Computed values

Q: What does DFT-LDA give for WS3 (P4/ncc)?
A: The E_f is -0.44 eV/atom.